Simulation summary

orthorhombic Hf0.5Zr0.5O2(100) on amorphous SiO2, O atom (bonded to 2 Si at 1.69 to 1.73 Å, 1 Zr at 2.47 Å and 1 Hf at 2.82 Å; 2.5 Å from the defect's centre; 0.3 Å into the amorphous SiO2 from the interface) at an O vacancy (charge +2; 0.4 Å into the orthorhombic Hf0.5Zr0.5O2 from the interface) in a stack by PBEsol ΔSCF on HSE06 geometries (remark: atoms' shifts narrowly missed their lab check; one small model of the interface; the alloy is an ordered stand-in) → O 1s core-level shift relative to the same atom in the defect-free structure 0.28 eV, initial-state contribution to the O 1s core-level shift relative to the same atom without the defect 0.32 eV, final-state relaxation contribution to the O 1s BE shift vs. the same atom with no defect -0.04 eV
lone F ad-atom on Pt(100) by DFT-PBEsol (remark: not checked against measurements) → adatom binding energy relative to the free atom (negative = bound) -3.612 eV
monoclinic ZrO2 [P21/c], Y on Zr's site next to interstitial H, charge +1, spin 1/2, about C1 symmetry, nucleus: Zr with 7 O at 2.06 to 2.31 Å, 2.13 Å from the atom with the most spin by PBEsol on HSE06 geometries (remark: a lower, rearranged state exists; the isotropic part lacks core polarization) → anisotropic component (A∥ − A_iso)/2 of the ⁹¹Zr hyperfine tensor 0.24 MHz
the gas-phase protolysis AlH(CH3)2 + HN(CH3)2 → Al(N(CH3)2)(CH3)2 + H2 by transition-state theory with Eckart tunneling on ωB97M-V//ωB97X-D3(BJ) (remark: this method missed its lab check on rates) → log10 per-collision reaction probability (HPL, 100 °C) -5.5, log10 per-collision reaction probability (HPL, 200 °C) -5.5, log10 per-collision reaction probability (HPL, 300 °C) -5.5, log10 per-collision reaction probability (HPL, 400 °C) -5.4